## Ta₃IrLa₂O₁₂(100) in #4
r2SCAN results
surface energy: 1.41 J/m2